Relaxed structures from a DFT study of the ligand transfer F* + SiBr4 → Br* + SiFBr3, which hands Br to a top Hf atom (originally bonded to 6 F) on HfF4(100)

They can include metastable forms and reference structures, such as a clean host or a free molecule. Learned potentials proposed many of the starting structures, and made any amorphous part.

A slab (Br4F128Hf32Si), relaxed in r2SCAN+rVV10 with the first 54 atoms held:
165
Lattice="12.5099 0 0 -3.1301 12.1119 0 0 0 30" pbc="T T F"
F 6.862 3.337 6
F -0.847 4.198 6.009
F -0.958 9.393 6
F 3.844 10.254 6.009
F 12.185 1.041 6.611
F 3.534 3.062 6.595
F 4.365 7.097 6.611
F 8.224 9.118 6.595
F 9.27 5.714 6.898
F 1.45 11.769 6.898
F 7.005 0.626 7.086
F -0.815 6.682 7.086
F 9.272 3.13 7.294
F 1.452 9.186 7.294
Hf 7.364 2.529 7.61
Hf 10.753 4.718 7.566
Hf -0.456 8.585 7.61
Hf 2.933 10.774 7.566
F 1.586 2.205 8.095
F 6.276 8.261 8.095
F 4.196 5.037 8.199
F 8.885 11.093 8.199
F 5.468 2.561 8.308
F 10.158 8.617 8.308
F 11.482 2.902 8.389
F 3.661 8.958 8.389
Hf -0.117 1.059 8.47
Hf 3.429 3.119 8.461
Hf 4.573 7.115 8.47
Hf 8.118 9.175 8.461
F 7.421 4.031 8.985
F -0.319 5.206 9.028
F -0.399 10.087 8.985
F 4.371 11.262 9.028
F 1.973 4.347 9.243
F 6.662 10.404 9.243
F 10.512 0.708 9.254
F 3.602 1.217 9.28
F 8.157 1.512 9.276
F 6.129 6.044 9.302
F 2.691 6.764 9.254
F 8.292 7.274 9.28
F 0.337 7.568 9.277
F -1.691 12.1 9.302
F 9.638 5.04 9.384
F 1.818 11.096 9.384
F 0.243 1.979 10.409
F 4.248 3.604 10.396
Hf 7.881 5.522 10.368
Hf 1.084 5.927 10.354
F 4.932 8.034 10.409
F 8.938 9.661 10.396
Hf 0.06 11.578 10.368
Hf 5.774 11.983 10.354
F 7.159 0.307 11.421
F 0.61 4.204 11.45
F 6.286 4.602 11.414
F 2.782 5.401 11.414
F -0.67 6.361 11.404
F -1.536 10.658 11.413
F 7.468 11.457 11.414
F 4.665 0.399 11.499
F 2.289 0.924 11.517
F 9.436 1.511 11.523
F 8.663 3.916 11.472
F 9.353 6.443 11.505
F 6.979 6.979 11.523
F 1.617 7.564 11.519
F 0.837 9.968 11.458
F 5.301 10.258 11.453
F 0.002 0.391 12.344
Hf 0.916 2.275 12.332
Hf 4.387 4.43 12.314
Hf 5.603 8.326 12.335
Hf 9.073 10.485 12.31
F 2.787 3.085 12.364
F 4.694 6.449 12.35
F 7.47 9.141 12.372
F 5.171 2.576 12.735
F 11.423 2.57 12.714
F 3.602 8.631 12.705
F 9.854 8.627 12.734
Hf 5.954 0.714 13.113
F 7.555 2.06 13.111
Hf 9.432 2.866 13.134
F 10.339 4.753 13.089
Hf 10.656 6.767 13.106
F -0.269 8.128 13.079
Hf 1.609 8.927 13.123
F 2.506 10.812 13.053
F 0.898 3.62 13.926
F 5.702 4.77 13.931
F -0.198 5.789 13.921
F 5.573 9.671 13.934
F -2.128 10.819 13.919
F 4.016 0.519 13.986
F 9.724 0.971 14.028
F 1.613 1.225 14.023
F 8.091 4.185 14.02
F 3.178 4.916 13.97
F 8.714 6.586 13.993
F 1.92 7.055 14.034
F 6.292 7.276 14.05
F 0.258 10.238 14.017
F 7.859 10.973 13.971
F 4.446 11.823 13.962
F 6.061 1.454 15.041
F -1.718 7.493 15.03
F 2.363 9.286 15.035
F 10.186 3.182 15.055
Hf 1.435 5.271 15.078
Hf 7.171 5.691 15.097
Hf 6.107 11.318 15.074
Hf -0.673 11.746 15.083
F 2.305 3.665 16.04
F 7.03 9.712 16.009
F 0.679 0 16.127
F 8.305 0.764 16.149
F -0.18 4.427 16.138
F 6.765 3.91 16.194
F 8.931 5.209 16.186
F 5.414 5.962 16.215
F 0.508 6.831 16.168
F -1.104 9.986 16.185
F 4.543 10.444 16.202
F 1.066 11.271 16.197
F 2.831 1.176 16.406
F 2.799 6.072 16.427
F 7.525 7.198 16.437
F 7.449 12.104 16.469
Hf 6.876 2.001 16.976
Hf 10.465 4.112 16.989
Hf -0.942 8.068 16.967
F 9.551 8.455 17.018
Hf 2.624 10.17 16.977
F 4.878 2.446 17.139
F 3.523 8.294 17.132
F 11.51 2.28 17.175
F 6.18 0.066 17.309
F 8.795 2.894 17.254
F 10.899 6.127 17.349
F 0.934 8.983 17.266
Hf 12.028 0.435 17.838
Hf 4.234 6.523 17.836
Hf 7.648 8.828 17.829
Hf 2.863 2.677 17.872
F 3.859 4.521 18.085
F 5.788 7.833 18.084
F 8.991 10.555 18.1
F 1.295 1.172 18.374
F 1.397 3.742 18.484
F 6.558 10.228 18.56
F 6.907 2.09 18.849
F -1.023 8.273 18.83
F 2.733 10.11 18.85
F 10.498 4.058 18.863
F 8.262 7.93 19.376
F 11.163 0.674 19.481
F 3.593 2.052 19.492
Br 6.401 5.235 19.458
F 3.36 6.801 19.476
Br 5.675 8.268 21.397
Si 6.269 6.181 21.531
Br 8.256 5.939 22.376
Br 4.773 5.007 22.593

A slab (Br4F128Hf32Si), relaxed in r2SCAN+rVV10 with the first 54 atoms held:
165
Lattice="12.5099 0 0 -3.1301 12.1119 0 0 0 30" pbc="T T F"
F 6.862 3.337 6
F -0.847 4.198 6.009
F -0.958 9.393 6
F 3.844 10.254 6.009
F 12.185 1.041 6.611
F 3.534 3.062 6.595
F 4.365 7.097 6.611
F 8.224 9.118 6.595
F 9.27 5.714 6.898
F 1.45 11.769 6.898
F 7.005 0.626 7.086
F -0.815 6.682 7.086
F 9.272 3.13 7.294
F 1.452 9.186 7.294
Hf 7.364 2.529 7.61
Hf 10.753 4.718 7.566
Hf -0.456 8.585 7.61
Hf 2.933 10.774 7.566
F 1.586 2.205 8.095
F 6.276 8.261 8.095
F 4.196 5.037 8.199
F 8.885 11.093 8.199
F 5.468 2.561 8.308
F 10.158 8.617 8.308
F 11.482 2.902 8.389
F 3.661 8.958 8.389
Hf -0.117 1.059 8.47
Hf 3.429 3.119 8.461
Hf 4.573 7.115 8.47
Hf 8.118 9.175 8.461
F 7.421 4.031 8.985
F -0.319 5.206 9.028
F -0.399 10.087 8.985
F 4.371 11.262 9.028
F 1.973 4.347 9.243
F 6.662 10.404 9.243
F 10.512 0.708 9.254
F 3.602 1.217 9.28
F 8.157 1.512 9.276
F 6.129 6.044 9.302
F 2.691 6.764 9.254
F 8.292 7.274 9.28
F 0.337 7.568 9.277
F -1.691 12.1 9.302
F 9.638 5.04 9.384
F 1.818 11.096 9.384
F 0.243 1.979 10.409
F 4.248 3.604 10.396
Hf 7.881 5.522 10.368
Hf 1.084 5.927 10.354
F 4.932 8.034 10.409
F 8.938 9.661 10.396
Hf 0.06 11.578 10.368
Hf 5.774 11.983 10.354
F 7.162 0.305 11.426
F 6.287 4.6 11.412
F 2.78 5.401 11.415
F -0.669 6.363 11.403
F -1.536 10.659 11.413
F 7.468 11.457 11.412
F 4.665 0.398 11.501
F 2.289 0.926 11.515
F 9.437 1.511 11.522
F 8.667 3.914 11.467
F 0.608 4.204 11.451
F 9.353 6.442 11.505
F 6.979 6.979 11.523
F 1.617 7.564 11.521
F 0.836 9.967 11.459
F 5.302 10.257 11.452
F 0.003 0.392 12.344
Hf 0.916 2.275 12.332
Hf 4.387 4.43 12.313
F 4.692 6.449 12.347
Hf 5.603 8.327 12.334
Hf 9.072 10.485 12.311
F 2.786 3.087 12.365
F 7.471 9.14 12.372
F 5.169 2.577 12.737
F 11.424 2.569 12.72
F 3.602 8.63 12.705
F 9.857 8.627 12.731
Hf 5.953 0.715 13.118
F 7.554 2.061 13.112
Hf 9.432 2.865 13.132
F 10.342 4.753 13.091
Hf 10.658 6.766 13.105
F -0.268 8.126 13.084
Hf 1.609 8.927 13.124
F 2.506 10.811 13.054
F 0.902 3.618 13.931
F 5.704 4.775 13.923
F -0.194 5.788 13.918
F 5.571 9.674 13.931
F -2.129 10.819 13.919
F 4.02 0.516 13.99
F 9.716 0.969 14.026
F 1.619 1.224 14.021
F 8.093 4.195 14.002
F 3.181 4.915 13.975
F 8.713 6.593 13.989
F 1.924 7.054 14.038
F 6.291 7.28 14.047
F 0.258 10.236 14.019
F 7.856 10.976 13.968
F 4.437 11.822 13.975
F 6.061 1.462 15.045
F -1.723 7.487 15.031
F 2.367 9.282 15.038
F 10.176 3.179 15.058
Hf 1.437 5.271 15.081
Hf 7.175 5.694 15.087
Hf 6.104 11.315 15.077
Hf -0.675 11.745 15.085
F 7.037 9.71 16
F 0.682 0.007 16.123
F 2.305 3.668 16.052
F -0.181 4.426 16.139
F 8.306 0.761 16.157
F 6.77 3.902 16.163
F 8.932 5.211 16.179
F 5.405 5.965 16.197
F 0.502 6.828 16.166
F -1.117 9.981 16.182
F 4.544 10.429 16.209
F 1.051 11.26 16.2
F 2.841 1.181 16.403
F 2.792 6.067 16.448
F 7.515 7.195 16.442
F 7.454 12.105 16.459
Hf 6.879 1.999 16.983
Hf 10.463 4.111 16.988
Hf -0.949 8.066 16.967
F 9.543 8.445 17.029
Hf 2.618 10.167 16.979
F 11.507 2.281 17.168
F 4.888 2.465 17.161
F 3.502 8.284 17.176
F 6.167 0.061 17.277
F 8.786 2.902 17.261
F 0.926 8.978 17.259
F 10.896 6.123 17.353
Hf 12.024 0.436 17.834
Hf 4.255 6.514 17.834
Hf 7.642 8.837 17.835
Hf 2.864 2.673 17.878
F 3.845 4.522 18.129
F 5.786 7.852 18.096
F 8.997 10.56 18.101
F 1.294 1.168 18.368
F 1.397 3.727 18.506
F 6.557 10.26 18.529
F -1.02 8.265 18.831
F 6.94 1.992 18.859
F 10.497 4.052 18.863
F 2.692 10.133 18.852
Br 6.638 5.179 19.105
F 8.248 7.998 19.414
F 11.158 0.698 19.473
F 3.591 1.999 19.481
F 3.546 6.778 19.553
Si 6.366 5.363 21.359
Br 5.984 7.447 21.835
Br 4.69 4.085 21.876
Br 8.249 4.653 22.177

A slab (Br4F128Hf32Si), relaxed in r2SCAN+rVV10 with the first 54 atoms held:
165
Lattice="12.5099 0 0 -3.1301 12.1119 0 0 0 30" pbc="T T F"
F 6.862 3.337 6
F -0.847 4.198 6.009
F -0.958 9.393 6
F 3.844 10.254 6.009
F 12.185 1.041 6.611
F 3.534 3.062 6.595
F 4.365 7.097 6.611
F 8.224 9.118 6.595
F 9.27 5.714 6.898
F 1.45 11.769 6.898
F 7.005 0.626 7.086
F -0.815 6.682 7.086
F 9.272 3.13 7.294
F 1.452 9.186 7.294
Hf 7.364 2.529 7.61
Hf 10.753 4.718 7.566
Hf -0.456 8.585 7.61
Hf 2.933 10.774 7.566
F 1.586 2.205 8.095
F 6.276 8.261 8.095
F 4.196 5.037 8.199
F 8.885 11.093 8.199
F 5.468 2.561 8.308
F 10.158 8.617 8.308
F 11.482 2.902 8.389
F 3.661 8.958 8.389
Hf -0.117 1.059 8.47
Hf 3.429 3.119 8.461
Hf 4.573 7.115 8.47
Hf 8.118 9.175 8.461
F 7.421 4.031 8.985
F -0.319 5.206 9.028
F -0.399 10.087 8.985
F 4.371 11.262 9.028
F 1.973 4.347 9.243
F 6.662 10.404 9.243
F 10.512 0.708 9.254
F 3.602 1.217 9.28
F 8.157 1.512 9.276
F 6.129 6.044 9.302
F 2.691 6.764 9.254
F 8.292 7.274 9.28
F 0.337 7.568 9.277
F -1.691 12.1 9.302
F 9.638 5.04 9.384
F 1.818 11.096 9.384
F 0.243 1.979 10.409
F 4.248 3.604 10.396
Hf 7.881 5.522 10.368
Hf 1.084 5.927 10.354
F 4.932 8.034 10.409
F 8.938 9.661 10.396
Hf 0.06 11.578 10.368
Hf 5.774 11.983 10.354
F 7.157 0.314 11.415
F 6.287 4.601 11.416
F 2.78 5.4 11.416
F -0.668 6.361 11.406
F -1.535 10.657 11.412
F 7.468 11.456 11.414
F 4.665 0.399 11.497
F 2.289 0.924 11.517
F 9.434 1.51 11.525
F 8.664 3.912 11.463
F 0.61 4.204 11.452
F 9.351 6.443 11.508
F 6.978 6.979 11.524
F 1.62 7.565 11.517
F 0.84 9.969 11.459
F 5.3 10.259 11.453
F 0.003 0.391 12.343
Hf 0.916 2.274 12.333
Hf 4.386 4.429 12.314
F 4.691 6.448 12.348
Hf 5.604 8.326 12.335
Hf 9.074 10.484 12.309
F 2.786 3.084 12.366
F 7.471 9.14 12.371
F 5.171 2.576 12.74
F 11.424 2.571 12.714
F 3.603 8.631 12.704
F 9.857 8.627 12.73
Hf 5.957 0.712 13.11
F 7.554 2.066 13.12
Hf 9.431 2.871 13.131
F 10.342 4.754 13.08
Hf 10.655 6.768 13.109
F -0.267 8.124 13.079
Hf 1.61 8.925 13.121
F 2.509 10.812 13.059
F 0.899 3.618 13.932
F 5.695 4.774 13.933
F -0.204 5.786 13.929
F 5.579 9.669 13.934
F -2.124 10.815 13.918
F 4.466 11.826 13.934
F 4.011 0.516 13.976
F 9.736 0.979 14.028
F 1.61 1.222 14.025
F 8.093 4.206 14
F 3.177 4.911 13.974
F 8.718 6.594 14.003
F 1.919 7.048 14.03
F 0.259 10.232 14.016
F 7.865 10.973 13.97
F 6.286 7.273 14.052
F 6.059 1.423 15.043
F -1.716 7.503 15.032
F 2.363 9.277 15.031
F 10.178 3.195 15.053
Hf 1.435 5.27 15.079
Hf 7.165 5.692 15.098
Hf 6.112 11.323 15.067
Hf -0.668 11.741 15.079
F 7.024 9.719 16.016
F 8.306 0.774 16.137
F 2.304 3.667 16.056
F -0.175 4.428 16.147
F -2.447 12.096 16.129
F 6.777 3.889 16.156
F 8.916 5.21 16.201
F 5.425 5.945 16.25
F 0.508 6.827 16.168
F -1.09 9.985 16.191
F 4.538 10.47 16.18
F 1.08 11.27 16.189
F 2.832 1.172 16.398
F 2.802 6.07 16.432
F 7.522 7.214 16.428
F 7.447 12.109 16.468
Hf 6.875 2.003 16.973
Hf 10.464 4.112 16.987
Hf -0.937 8.067 16.971
F 9.558 8.465 17.039
Hf 2.638 10.164 16.972
F 4.875 2.467 17.096
F 3.602 8.306 17.079
F 11.517 2.28 17.152
F 6.185 0.068 17.331
F 8.798 2.89 17.264
F 10.893 6.128 17.346
F 0.955 8.972 17.259
Hf 12.028 0.44 17.83
Hf 7.64 8.815 17.84
Hf 2.88 2.665 17.865
Hf 4.209 6.523 17.862
F 3.876 4.518 18.122
F 8.947 10.561 18.121
F 5.823 7.724 18.163
F 1.298 1.175 18.366
F 1.436 3.728 18.532
F 6.498 10.18 18.549
F 6.877 2.146 18.844
F -1 8.268 18.834
F 2.754 10.085 18.84
F 10.531 4.044 18.858
F 3.655 1.947 19.429
F 3.176 6.911 19.378
F 8.247 7.922 19.386
F 11.155 0.711 19.464
Br 6.208 5.357 19.895
Br 3.068 4.486 21.523
Si 5.229 4.473 21.747
Br 6.02 2.472 22.006
Br 5.847 5.788 23.377

A slab (Br4F128Hf32Si), relaxed in r2SCAN+rVV10 with the first 54 atoms held:
165
Lattice="12.5099 0 0 -3.1301 12.1119 0 0 0 30" pbc="T T F"
F 6.862 3.337 6
F -0.847 4.198 6.009
F -0.958 9.393 6
F 3.844 10.254 6.009
F 12.185 1.041 6.611
F 3.534 3.062 6.595
F 4.365 7.097 6.611
F 8.224 9.118 6.595
F 9.27 5.714 6.898
F 1.45 11.769 6.898
F 7.005 0.626 7.086
F -0.815 6.682 7.086
F 9.272 3.13 7.294
F 1.452 9.186 7.294
Hf 7.364 2.529 7.61
Hf 10.753 4.718 7.566
Hf -0.456 8.585 7.61
Hf 2.933 10.774 7.566
F 1.586 2.205 8.095
F 6.276 8.261 8.095
F 4.196 5.037 8.199
F 8.885 11.093 8.199
F 5.468 2.561 8.308
F 10.158 8.617 8.308
F 11.482 2.902 8.389
F 3.661 8.958 8.389
Hf -0.117 1.059 8.47
Hf 3.429 3.119 8.461
Hf 4.573 7.115 8.47
Hf 8.118 9.175 8.461
F 7.421 4.031 8.985
F -0.319 5.206 9.028
F -0.399 10.087 8.985
F 4.371 11.262 9.028
F 1.973 4.347 9.243
F 6.662 10.404 9.243
F 10.512 0.708 9.254
F 3.602 1.217 9.28
F 8.157 1.512 9.276
F 6.129 6.044 9.302
F 2.691 6.764 9.254
F 8.292 7.274 9.28
F 0.337 7.568 9.277
F -1.691 12.1 9.302
F 9.638 5.04 9.384
F 1.818 11.096 9.384
F 0.243 1.979 10.409
F 4.248 3.604 10.396
Hf 7.881 5.522 10.368
Hf 1.084 5.927 10.354
F 4.932 8.034 10.409
F 8.938 9.661 10.396
Hf 0.06 11.578 10.368
Hf 5.774 11.983 10.354
F 7.159 0.303 11.424
F 6.281 4.603 11.407
F 2.769 5.399 11.432
F -0.654 6.366 11.427
F 0.853 9.956 11.435
F 5.305 10.26 11.443
F -1.528 10.657 11.427
F 7.476 11.459 11.405
F 4.665 0.382 11.509
F 2.289 0.922 11.524
F 9.436 1.506 11.528
F 8.656 3.909 11.454
F 0.605 4.199 11.455
F 9.352 6.454 11.505
F 6.976 6.982 11.513
F 1.626 7.57 11.501
F 0.009 0.391 12.349
Hf 0.912 2.274 12.337
Hf 4.386 4.428 12.316
Hf 5.608 8.328 12.332
Hf 9.072 10.484 12.307
F 2.779 3.082 12.362
F 4.685 6.447 12.352
F 7.481 9.14 12.367
F 5.162 2.568 12.725
F 11.423 2.565 12.729
F 3.606 8.626 12.703
F 9.874 8.637 12.739
F 10.34 4.753 13.041
Hf 5.966 0.718 13.117
F 7.547 2.079 13.091
Hf 9.422 2.883 13.127
Hf 10.641 6.766 13.127
F -0.252 8.098 13.125
Hf 1.616 8.914 13.1
F 2.525 10.808 13.076
F 0.896 3.614 13.946
F 5.703 4.763 13.906
F 5.573 9.703 13.906
F 0.236 10.268 13.9
F 7.852 10.991 13.95
F 4.044 0.532 13.992
F 1.623 1.21 14.046
F 8.089 4.209 14.007
F 3.184 4.852 14.015
F -0.244 5.764 13.982
F 8.714 6.588 14
F 1.924 6.992 13.987
F 6.311 7.297 14.017
F -2.163 10.831 13.956
F 4.454 11.865 13.989
F 9.72 1.005 14.05
F 6.08 1.511 15.048
F 10.17 3.243 15.043
F 2.296 9.217 15.017
Hf -0.633 11.703 15.044
Hf 1.431 5.279 15.083
Hf 7.131 5.707 15.113
F -1.742 7.487 15.057
Hf 6.128 11.323 15.082
F 7.012 9.699 15.983
F 2.201 3.606 16.116
F 5.322 6.058 16.078
F -1.071 9.931 16.121
F 1.09 11.184 16.129
F 8.369 0.776 16.207
F 6.762 3.914 16.159
F -0.163 4.421 16.217
F 8.907 5.231 16.205
F 0.512 6.846 16.167
F 4.537 10.465 16.157
F -2.282 12.108 16.278
F 2.989 1.127 16.372
F 7.498 7.212 16.436
F 7.538 12.079 16.428
F 2.8 5.981 16.452
Hf 6.923 2.01 16.971
Hf 10.445 4.127 16.98
Hf -0.957 8.067 16.995
Hf 2.66 10.107 16.972
F 11.323 2.22 17.073
F 4.896 2.617 17.138
F 3.582 8.284 17.076
F 9.541 8.466 17.08
F 6.146 0.092 17.222
F 8.764 2.94 17.32
F 0.943 8.975 17.326
F 10.894 6.134 17.375
Hf 12.067 0.486 17.832
Hf 2.997 2.601 17.763
Hf 7.563 8.819 17.848
Hf 4.258 6.414 17.914
F 8.801 10.587 18.038
F 1.067 1.976 18.078
F 5.788 7.746 18.162
F 3.168 4.456 18.388
F 5.579 5.188 18.532
F 6.391 10.194 18.501
F 6.829 2.052 18.839
F 10.67 4.012 18.842
F 2.807 10.188 18.838
F -1.028 8.305 18.86
F -1.878 11.853 19.203
F 3.452 1.645 19.322
F 8.208 7.999 19.42
F 11.212 0.787 19.472
Br 3.029 7.083 19.981
Br 0.469 10.785 20.8
Si -1.55 11.542 20.801
Br 9.494 10.083 21.419
Br 1.32 1.333 21.812

A slab (Br4F128Hf32Si), relaxed in r2SCAN+rVV10 with the first 54 atoms held:
165
Lattice="12.5099 0 0 -3.1301 12.1119 0 0 0 30" pbc="T T F"
F 6.862 3.337 6
F -0.847 4.198 6.009
F -0.958 9.393 6
F 3.844 10.254 6.009
F 12.185 1.041 6.611
F 3.534 3.062 6.595
F 4.365 7.097 6.611
F 8.224 9.118 6.595
F 9.27 5.714 6.898
F 1.45 11.769 6.898
F 7.005 0.626 7.086
F -0.815 6.682 7.086
F 9.272 3.13 7.294
F 1.452 9.186 7.294
Hf 7.364 2.529 7.61
Hf 10.753 4.718 7.566
Hf -0.456 8.585 7.61
Hf 2.933 10.774 7.566
F 1.586 2.205 8.095
F 6.276 8.261 8.095
F 4.196 5.037 8.199
F 8.885 11.093 8.199
F 5.468 2.561 8.308
F 10.158 8.617 8.308
F 11.482 2.902 8.389
F 3.661 8.958 8.389
Hf -0.117 1.059 8.47
Hf 3.429 3.119 8.461
Hf 4.573 7.115 8.47
Hf 8.118 9.175 8.461
F 7.421 4.031 8.985
F -0.319 5.206 9.028
F -0.399 10.087 8.985
F 4.371 11.262 9.028
F 1.973 4.347 9.243
F 6.662 10.404 9.243
F 10.512 0.708 9.254
F 3.602 1.217 9.28
F 8.157 1.512 9.276
F 6.129 6.044 9.302
F 2.691 6.764 9.254
F 8.292 7.274 9.28
F 0.337 7.568 9.277
F -1.691 12.1 9.302
F 9.638 5.04 9.384
F 1.818 11.096 9.384
F 0.243 1.979 10.409
F 4.248 3.604 10.396
Hf 7.881 5.522 10.368
Hf 1.084 5.927 10.354
F 4.932 8.034 10.409
F 8.938 9.661 10.396
Hf 0.06 11.578 10.368
Hf 5.774 11.983 10.354
F 7.162 0.307 11.423
F 6.283 4.598 11.407
F 2.77 5.398 11.44
F -0.673 6.374 11.399
F 0.839 9.953 11.434
F 5.303 10.261 11.447
F -1.532 10.657 11.417
F 7.473 11.461 11.405
F 4.659 0.399 11.502
F 2.284 0.923 11.516
F 9.442 1.521 11.513
F 8.676 3.924 11.47
F 0.601 4.205 11.466
F 9.351 6.433 11.521
F 6.975 6.978 11.511
F 1.618 7.557 11.518
F 0.003 0.394 12.349
Hf 0.913 2.275 12.34
Hf 4.386 4.427 12.32
Hf 5.607 8.326 12.327
Hf 9.074 10.483 12.306
F 2.78 3.084 12.351
F 4.684 6.446 12.361
F 7.473 9.141 12.355
F 5.161 2.572 12.727
F 3.606 8.628 12.691
F 9.863 8.626 12.742
F 11.426 2.573 12.755
F 2.519 10.81 13.015
Hf 5.957 0.718 13.111
F 7.548 2.071 13.086
Hf 9.418 2.873 13.133
F 10.354 4.752 13.131
Hf 10.662 6.764 13.118
F -0.259 8.128 13.108
Hf 1.618 8.925 13.105
F 5.705 4.766 13.907
F -0.139 5.798 13.87
F 5.563 9.685 13.914
F 0.256 10.272 13.94
F -2.139 10.817 13.928
F 7.857 10.974 13.945
F 4.056 0.525 14.009
F 9.701 0.956 13.991
F 1.643 1.203 14.016
F 0.937 3.589 13.98
F 8.077 4.211 14.001
F 3.18 4.818 14.048
F 8.725 6.6 14.012
F 1.959 7.042 14.044
F 6.327 7.3 14.01
F 4.414 11.835 14.001
F 6.089 1.522 15.033
F 2.329 9.306 15.003
F 10.081 3.15 15.081
Hf 1.434 5.284 15.1
Hf 7.15 5.717 15.105
F -1.698 7.436 15.058
Hf 6.108 11.312 15.059
Hf -0.648 11.716 15.061
F -0.318 4.495 16.034
F 5.327 6.071 16.04
F 7.064 9.72 15.967
F -1.094 9.931 16.129
F 8.362 0.797 16.168
F 6.747 3.929 16.187
F 8.905 5.225 16.2
F 0.518 6.816 16.204
F 4.571 10.463 16.201
F 1.05 11.235 16.198
F -2.368 12.104 16.159
F 10.639 0.003 16.375
F 2.901 1.202 16.358
F 1.958 3.652 16.382
F 2.829 5.977 16.43
F 7.492 7.205 16.465
Hf 6.912 2.015 16.962
Hf 10.43 4.122 16.981
Hf -0.945 8.057 16.998
F 3.543 8.293 17.031
Hf 2.649 10.13 16.973
F 11.484 2.287 17.056
F 4.863 2.489 17.088
F 9.543 8.448 17.056
F 6.181 0.084 17.225
F 0.935 8.975 17.281
F 8.775 2.923 17.354
F 10.873 6.131 17.41
Hf 12.008 0.456 17.775
Hf 7.626 8.87 17.84
Hf 2.999 2.589 17.857
Hf 4.355 6.488 17.86
F 5.75 8.032 18.062
F 9.081 10.61 18.105
F 1.211 1.448 18.241
F 3.693 4.44 18.178
F 6.646 10.418 18.444
F 5.863 5.59 18.606
F 6.795 2.1 18.829
F 10.726 3.989 18.838
F 2.746 10.177 18.84
F -1.01 8.279 18.861
F 11.145 0.778 19.405
F 3.618 1.627 19.352
F 1.692 3.589 19.474
F 8.193 8.081 19.451
Br 2.948 7.044 19.852
Si 1.52 3.618 21.121
Br 0.085 5.187 21.498
Br 0.767 1.66 21.671
Br 3.499 3.955 21.924

A slab (BrF127Hf32), relaxed in r2SCAN+rVV10 with the first 54 atoms held:
160
Lattice="12.5099 0 0 -3.1301 12.1119 0 0 0 30" pbc="T T F"
F 6.862 3.337 6
F -0.847 4.198 6.009
F -0.958 9.393 6
F 3.844 10.254 6.009
F 12.185 1.041 6.611
F 3.534 3.062 6.595
F 4.365 7.097 6.611
F 8.224 9.118 6.595
F 9.27 5.714 6.898
F 1.45 11.769 6.898
F 7.005 0.626 7.086
F -0.815 6.682 7.086
F 9.272 3.13 7.294
F 1.452 9.186 7.294
Hf 7.364 2.529 7.61
Hf 10.753 4.718 7.566
Hf -0.456 8.585 7.61
Hf 2.933 10.774 7.566
F 1.586 2.205 8.095
F 6.276 8.261 8.095
F 4.196 5.037 8.199
F 8.885 11.093 8.199
F 5.468 2.561 8.308
F 10.158 8.617 8.308
F 11.482 2.902 8.389
F 3.661 8.958 8.389
Hf -0.117 1.059 8.47
Hf 3.429 3.119 8.461
Hf 4.573 7.115 8.47
Hf 8.118 9.175 8.461
F 7.421 4.031 8.985
F -0.319 5.206 9.028
F -0.399 10.087 8.985
F 4.371 11.262 9.028
F 1.973 4.347 9.243
F 6.662 10.404 9.243
F 10.512 0.708 9.254
F 3.602 1.217 9.28
F 8.157 1.512 9.276
F 6.129 6.044 9.302
F 2.691 6.764 9.254
F 8.292 7.274 9.28
F 0.337 7.568 9.277
F -1.691 12.1 9.302
F 9.638 5.04 9.384
F 1.818 11.096 9.384
F 0.243 1.979 10.409
F 4.248 3.604 10.396
Hf 7.881 5.522 10.368
Hf 1.084 5.927 10.354
F 4.932 8.034 10.409
F 8.938 9.661 10.396
Hf 0.06 11.578 10.368
Hf 5.774 11.983 10.354
F 7.159 0.304 11.422
F 6.28 4.604 11.408
F 2.768 5.398 11.439
F -0.659 6.368 11.419
F 0.851 9.956 11.436
F 5.306 10.261 11.446
F -1.529 10.657 11.425
F 7.476 11.459 11.403
F 4.666 0.389 11.502
F 2.288 0.922 11.522
F 9.436 1.509 11.527
F 8.659 3.912 11.456
F 0.602 4.201 11.458
F 9.35 6.448 11.51
F 6.975 6.983 11.509
F 1.625 7.565 11.504
F 0.008 0.391 12.347
Hf 0.911 2.276 12.339
Hf 4.384 4.428 12.321
Hf 5.608 8.327 12.329
Hf 9.073 10.484 12.306
F 2.777 3.083 12.357
F 4.681 6.448 12.358
F 7.479 9.141 12.366
F 5.161 2.57 12.725
F 11.423 2.566 12.739
F 3.606 8.63 12.692
F 9.876 8.635 12.735
Hf 5.962 0.718 13.112
F 7.545 2.077 13.093
Hf 9.418 2.883 13.13
F 10.346 4.753 13.058
Hf 10.649 6.765 13.125
F -0.249 8.101 13.119
Hf 1.619 8.913 13.104
F 2.518 10.809 13.064
F 5.703 4.768 13.906
F 5.566 9.691 13.911
F 0.237 10.266 13.907
F 7.848 10.993 13.944
F 4.04 0.532 13.983
F 9.713 0.997 14.039
F 1.626 1.21 14.038
F 0.908 3.607 13.96
F 8.086 4.217 14.002
F 3.187 4.823 14.042
F -0.214 5.772 13.959
F 8.721 6.594 14.005
F 1.942 6.992 14.002
F 6.32 7.302 14.009
F -2.162 10.828 13.951
F 4.444 11.853 13.981
F 6.074 1.509 15.041
F 2.309 9.229 15.011
Hf -0.634 11.708 15.042
F 10.145 3.23 15.054
Hf 1.435 5.275 15.1
Hf 7.132 5.72 15.113
F -1.727 7.482 15.052
Hf 6.115 11.315 15.067
F 7.045 9.719 15.978
F 5.327 6.083 16.065
F -1.075 9.95 16.128
F 1.094 11.195 16.126
F 0.824 0.015 16.244
F 8.361 0.78 16.183
F 2.104 3.595 16.223
F 6.759 3.918 16.155
F -0.212 4.456 16.175
F 8.891 5.238 16.208
F 0.52 6.839 16.179
F 4.549 10.464 16.173
F 2.985 1.134 16.368
F 7.504 7.224 16.443
F 7.508 12.098 16.419
F 2.816 5.964 16.467
Hf 6.925 2.015 16.961
Hf 10.431 4.15 16.978
Hf -0.948 8.075 16.991
Hf 2.657 10.115 16.978
F 11.389 2.27 17.065
F 4.89 2.607 17.119
F 3.581 8.292 17.082
F 9.543 8.49 17.056
F 6.155 0.097 17.219
F 8.774 2.93 17.315
F 0.943 8.976 17.297
F 10.873 6.151 17.374
Hf 12.023 0.495 17.79
Hf 3.023 2.568 17.809
Hf 4.289 6.437 17.919
Hf 7.606 8.844 17.854
F 8.98 10.635 18.106
F 1.158 1.703 18.212
F 5.805 7.827 18.155
F 3.254 4.43 18.393
F 5.657 5.256 18.515
F 6.522 10.312 18.457
F 6.824 2.072 18.826
F 10.665 4.021 18.836
F -1.019 8.296 18.849
F 2.738 10.202 18.84
F 3.535 1.665 19.37
F 8.25 8.082 19.445
F 11.331 0.788 19.498
Br 3.069 7.071 19.984
